Q: What does BEEF-vdW give for ZrScB4 (P6/mmm)?
A: The formation energy is -0.93 eV/atom.

Q: What does MACE-MPA-0 (machine-learned potential) give for CoRuNiSi6 (P3m1) (remark: without LO-TO splitting)?
A: The highest zone-center phonon frequency is 358 cm-1.